Simulation summary

Hg2InSbSr in C2/m
functional: HSE06
calculated VBM–CBM gap: 0.00 eV

AlB2-type B2Ti
functional: r2SCAN+rVV10
N(E) within ~0.4 eV of E_F: 0.133 states/eV per atom